Calculated properties

formula, symmetry, system, functional, remark, result, experiment
TiPdAu, I4mm, -, r2SCAN, -, mean atomic volume 16.0 Å^3/atom, -
NiTa2Cl12, P-1, uniaxial strain ∥ [100]: -1.2%, HSE06, -, highest spin moment of any atom 1.699 μ_B, -
Sr2MgH6, P-3m1, uniaxial strain ∥ [11-20]: +1%, HSE06, -, calculated Eg 3.67 eV, -
BaCu2S2, I4/mmm, -0.75% uniaxial strain along [110], PET-MAD-S 1.6 (machine-learned potential), -, lowest zone-centre optic mode frequency (negative when imaginary) 75.70 cm^-1, -
Mg4PdCu2, R-3m, -, r2SCAN, -, ρ_calc 4.557 g/cm^3; mean nearest-neighbor separation 2.677 Å; cell parameter a 4.423 Å; c-axis length 21.34 Å; mean distance d_avg of the 11 nearest atoms from the Cu site 2.793 Å, -
TaMnSe5, P2_1/m, -, r2SCAN+rVV10, not the ground state, mean distance d_avg of the 8 nearest atoms from the Ta site 2.666 Å, -
Sc2Zn, I4/mmm, -, r2SCAN, -, R(589 nm) 50.01 %; index of refraction at 589 nm 2.181; 589 nm extinction coefficient 2.708; index of refraction at 193 nm 1.348; 193 nm extinction coefficient 2.282, -
InAl3N2Sb2, Cmm2, -, PBEsol, -, ΔHf -0.33 eV atom⁻¹, -
LiKSO4, I-4, at the lattice parameters of LiAgSO4, HSE06, -, calculated Eg 7.74 eV, -
Ca4As2HBr, R-3m, -, PBEsol, -, calculated minimum direct energy gap 1.646 eV, -
NaAlSiO4, I-4, at the lattice parameters of AgAlSiO4, SevenNet-0+D3(BJ) (machine-learned potential), -, elastic constant C44 37.81 GPa; Poisson's ratio (Voigt–Reuss–Hill average) 0.245; isotropic aggregate VP 6.316 km s⁻¹; S-wave velocity of the polycrystalline material 3.672 km s⁻¹; Debye temperature from elastic constants 507.7 K, "unstrained NaAlSiO4 (nepheline, P63): Poisson's ratio = 0.24 (natural mineral, Vishnevya Mts)"
Ni3N2, R-3c, -, r2SCAN, without LO-TO splitting, highest-frequency Γ mode without LO–TO splitting 520 cm^-1, -
Rb2Al2BiAsH2, Pm, uniaxial strain ∥ [010]: -2.4%, HSE06, -, mean atomic volume 25.8 Å^3/atom, -
NiS2F2, C2/m, -, HSE06, -, "near-Fermi-level density of states (DOS, window half-width ≈ 0.2 eV) 0.196 states/eV per atom; spin polarization around the Fermi energy -18.65 %; highest spin moment of any atom 1.796 μ_B", -
Ga7As6Sb, R3m, under biaxial strain of +1% in the (0001) plane, HSE06, -, calculated Eg 0.42 eV, -
NbRuGe, P-6m2, -, r2SCAN, -, ΔHf -0.42 eV atom⁻¹, -